Simulation summary

* (100)-oriented Zn₃Ni₂La₄ surface (P2/m), terminated by Zn over La: r2SCAN work function 2.9 eV
* rock-salt SrO (Fm-3m), (100) surface, ending in SrO over SrO, from the bulk band edges: HSE06 electron affinity -0.2 eV; vs measured: SrO (Fm-3m): electron affinity 1 eV
* hafnon (HfSiO₄), B_Si–N_O complex: HSE06 metastable transition level above valence band (+3/+2) 2.16 eV, metastable transition level below conduction band (+3/+2) 5.08 eV, metastable transition level above valence band (0/-1) 2.47 eV, metastable transition level below conduction band (0/-1) 4.77 eV
* (101)-oriented Ba₈Sb₄H₂O surface (I4/mmm), terminated by half a plane of BaO over Ba: r2SCAN+rVV10 outer atoms move out from slab middle (Ba) 0.07 Å, outer atoms move out from slab middle (O) -0.08 Å
* Mn₂LaGe₂ (I4/mmm), pair of Ge_Mn and Mn_Ge antisite defects, charge: 0: r2SCAN energy to exchange two nearby atoms 2.48 eV
* monoclinic HfO2 (P21/c), Lu on Hf's site next to Lu on Hf's site: r2SCAN binding energy (positive if they attract) (Lu_Hf(-1) + Lu_Hf(-1) → Lu_Hf–Lu_Hf(-2)) -0.19 eV
* (0001)-oriented In₄MnMgSe₈ surface (R3m), terminated by 2.5 Se (out of 4 Se) over 3 In: r2SCAN+rVV10 work function 4.7 eV
* FeGaAl (Pmmm), (011) surface, ending in Fe over GaAl: r2SCAN work function 4.1 eV
* chalcopyrite-type ZnSiP₂, Tm_Zn: HSE06 (remark: 4f levels left out) transition level above valence band (+1/0) 1.92 eV, transition level below conduction band (+1/0) 0.07 eV
* (001)-oriented Ga₄GeSb₂Te surface (I-42m), terminated by half a plane of Ga over 2 Sb, from the bulk band edges: r2SCAN+rVV10 ionization energy 4.5 eV
* Be₂Ge₂As₃P (C2), neutral v_Ge, Ge-rich limit: r2SCAN (remark: ends as As on Ge's site beside a vacancy of As) change of net moment 0.0 μB
* Al2Cu3GaSe6 (C2, #5), terbium atom occupying a copper lattice site, site 2a: 0 0 0: r2SCAN with HSE06 band edges (remark: further charges may be stable; 4f levels left out) transition level above valence band (+2/0) 1.43 eV, transition level below conduction band (+2/0) 0.48 eV
* TlCu2TeCl8 (P-1): r2SCAN+rVV10 site moments (Cu) 0.33 μB
* Cu₃GeO₁₀P₂ (P2₁/m), neutral v_O, 4f position, fractional coordinates 0.11, 0.07, 0.83, O-rich chemical potential: r2SCAN defect formation energy 3.2 eV
* chernovite (YAsO₄), As_Y: r2SCAN with HSE06 band edges (remark: further charges may be stable) zero phonon line (electron capture at charge +1) 5.08 eV, relaxation energy (electron capture at charge +1) 0.71 eV, mean phonon energy (electron capture at charge +1) 75 meV, lower bound on the Huang Rhys factor (electron capture at charge +1) 9.5, classical barrier to nonradiative capture (electron capture at charge +1) 6.68 eV, emission peak if radiative (electron capture at charge +1) 4.37 eV
* L12 Mn₃Ge (Pm-3m), dilute solid solution of aluminum: r2SCAN (remark: it replaces Ge) heat of solution at saturation 0.06 eV, change of volume 0.6 Å³ per solute atom
* YNiSb (F-43m), As on Sb's site, in the growth that favours it most: r2SCAN with HSE06 band edges formation energy with Fermi level at valence band top (charge 0) 0.67 eV
* zinc blende GaP, S_P–S_P complex: r2SCAN lowest energy found relative to the nearest pair (charge +2, 5.45 Å apart) -0.10 eV
* cubic BaF₂, Cuᵢ: r2SCAN with HSE06 band edges emission width at 300 K (electron capture at charge +2) 0.87 eV
* full-Heusler GaVCo₂, neutral Va_V, V-rich limit: r2SCAN (remark: ends as Co on V's site beside a vacancy of Co) unrelaxed formation energy 3.42 eV, change of net moment 1 μB
* (10-2)-oriented monoclinic MnSb₂S₄ surface, terminated by Sb over S, S, S and S: r2SCAN+rVV10 calculated gap at face 0.36 eV
* C13H20N2O (P-1), F on O's site: r2SCAN+rVV10 with HSE06 band edges transition level above valence band (+1/0) 1.77 eV, transition level below conduction band (+1/0) 3.52 eV, transition level above valence band (0/-1) 3.44 eV, transition level below conduction band (0/-1) 1.84 eV
* KNaCuSi4O10 (P-1), (001) surface, ending in 2 O over NaCu, from the bulk band edges: HSE06 ionization energy 7.8 eV
* monoclinic ZrO2 (P21/c), Ga on Zr's site next to Mg on Zr's site: PBE0 binding energy (positive if they attract) (Ga_Zr(-1) + Mg_Zr(-2) → Ga_Zr–Mg_Zr(-3)) -0.16 eV